{"formula": "DyAlB₄", "sg": "Cmmm, No. 65", "xc": "DFT-PBEsol", "resistivity of a square wire of width 8 nm at 300 K [μΩ-cm]": 17.5}
{"formula": "Sr₉O₇", "sg": "P3̄m1, No. 164", "xc": "DFT-PBEsol", "resistivity of a square wire of width 8 nm at 300 K [μΩ-cm]": 70.1}
{"formula": "ScTi₂B₆", "sg": "P6/mmm, No. 191", "xc": "DFT-PBEsol", "resistivity of a square wire of width 8 nm at 300 K [μΩ-cm]": 18.5}
{"formula": "Zr2B2C", "sg": "R-3m", "xc": "DFT-PBEsol", "resistivity of a square wire of width 8 nm at 300 K [μΩ-cm]": 35.3}
{"formula": "Ni₃GaTe₂", "sg": "P6₃/mmc, No. 194", "xc": "DFT-PBEsol", "resistivity of a square wire of width 8 nm at 300 K [μΩ-cm]": 26.9}